- CrSnO4 (I-4m2): DFT (PBEsol) bulk modulus 186 GPa